Simulation summary

r²SCAN-L predicts that trigonal Al₃N₂P (space group P3m1) has a density of states within about 0.4 eV of the Fermi level of 0.036 states/eV per atom.
HSE06 hybrid DFT predicts that monoclinic Y₂ZrN₃ (space group C2/m) has a density of states within about 0.4 eV of the Fermi level of 0.156 states/eV per atom.
optB88-vdW predicts that cubic Zr₃Sn (space group Pm3̄m) has a density of states within about 0.4 eV of the Fermi level of 1.262 states/eV per atom.
GGA-PBEsol predicts that tetragonal VCo₂Zn (space group I4/mmm) has a density of states within about 0.4 eV of the Fermi level of 0.838 states/eV per atom, a spin polarisation near the Fermi level of 33.74 %, a highest zone-centre vibration of the computed cell of 284.2 cm⁻¹ and a largest spin moment on one atom of 0.524 μB.
vdW-DF-cx predicts that tetragonal MoCuAl (space group P4/nmm) has a density of states within about 0.4 eV of the Fermi level of 0.423 states/eV per atom.
rev-vdW-DF2 gives monoclinic N₂Te₃O (space group Cc) a density of states within about 0.4 eV of the Fermi level of 0.236 states/eV per atom.
WC gives orthorhombic Au₂Ag₂In₃Sn₅ (space group Fmm2) a density of states within about 0.4 eV of the Fermi level of 0.400 states/eV per atom.
optB86b-vdW predicts that monoclinic SnCSi₆ (space group Cm) has a density of states within about 0.4 eV of the Fermi level of 0.155 states/eV per atom.
GGA-PBEsol predicts that orthorhombic Fe₆SnPb₅ (space group Imm2) has a density of states within about 0.4 eV of the Fermi level of 0.823 states/eV per atom, a spin polarisation near the Fermi level of -26.17 %, a shear modulus (Hill average) of 45.18 GPa, a Young's modulus (Hill average) of 114.6 GPa, a highest zone-centre vibration of the computed cell of 234.7 cm⁻¹ and a largest spin moment on one atom of 2.240 μB.
optB88-vdW predicts that monoclinic SrGe₂P₂ (space group C2/m) has a density of states within about 0.4 eV of the Fermi level of 0.083 states/eV per atom.
r2SCAN meta-GGA gives Sn2Mo2SSe7 (space group P3m1) a density of states within about 0.4 eV of the Fermi level of 0.216 states/eV per atom.
optB88-vdW gives La6Sb3Se2S (space group C2/m) a density of states within about 0.4 eV of the Fermi level of 0.491 states/eV per atom.
HSE06 hybrid DFT predicts that monoclinic Ta₂NbC₂N (space group Cm) has a density of states within about 0.4 eV of the Fermi level of 0.471 states/eV per atom and an energy of mixing from Ta2NbN3 and Ta2NbC3 in the Amm2 structure of -13.47 meV/atom.
r²SCAN+SOC predicts that tetragonal TaNbCo₄Al₆ (space group I4/mmm) (+0.5% biaxial strain in the (100) plane) has a density of states within about 0.4 eV of the Fermi level of 0.488 states/eV per atom, an energy relative to the unstrained cell of 0.626 meV/atom and a mean in-plane stress, positive in tension of 1.580 GPa.
M11-L gives AlB2-type HfB₂ a density of states within about 0.4 eV of the Fermi level of 0.103 states/eV per atom.
GGA-PBEsol gives orthorhombic TaW₂Nb (space group Immm) a density of states within about 0.4 eV of the Fermi level of 0.726 states/eV per atom and a highest zone-centre vibration of the computed cell of 255.8 cm⁻¹.
r2SCAN meta-GGA gives rhombohedral PtAu (space group R3̄m) a density of states within about 0.4 eV of the Fermi level of 0.619 states/eV per atom.
HSE03 predicts that tetragonal CoNiP (space group P4/nmm) (remark: doubtful: the average over energy may be far from the value at the Fermi level itself, and can even change the other way) has a density of states within about 0.4 eV of the Fermi level of 0.211 states/eV per atom.
r²SCAN+SOC predicts that monoclinic YNbSe₄ (space group C2/c) (-1% biaxial strain in the (010) plane) has a density of states within about 0.4 eV of the Fermi level of 0.080 states/eV per atom.
TM predicts that orthorhombic LaPd₂As₂ (space group Fmmm) has a density of states within about 0.4 eV of the Fermi level of 0.346 states/eV per atom.
HSE06 hybrid DFT predicts that trigonal Ti₃Nb₃C₄Si₂ (space group P3m1) has a density of states within about 0.4 eV of the Fermi level of 0.303 states/eV per atom.
r2SCAN meta-GGA predicts that hexagonal Nb₄Au₃ (space group P6/mmm) has a density of states within about 0.4 eV of the Fermi level of 0.879 states/eV per atom.
BLYP gives tetragonal Ni₆Ga₄AlSi (space group I4/mmm) a density of states within about 0.4 eV of the Fermi level of 0.388 states/eV per atom.
HSE06 hybrid DFT predicts that Ti5MoAl2C4 (space group P-3m1) has a density of states within about 0.4 eV of the Fermi level of 0.250 states/eV per atom.